DFT results

1. non-crystalline In-Ga oxide of metal composition In:Ga = 2:1, O atom (bonded to 3 In and 1 Ga; 2.57 Å from the defect) at an O vacancy (charge +2; the missing O was bonded to 2 In and 2 Ga; nearest metals In at 2.1 Å, Ga at 2.2 Å, In at 2.2 Å, Ga at 2.5 Å and Ga at 3.7 Å): r²SCAN (remark: not checked against measurements; a learned potential made the glass; without the cell's charged background, about 0.2 eV higher per unit of positive charge; with the core hole its sign may differ) initial-state chemical shift of the O 1s binding energy from its mean in the defect-free film 0.79 eV, initial-state O 1s core-level shift (CLS) from the same atom's binding energy in the pristine structure 0.72 eV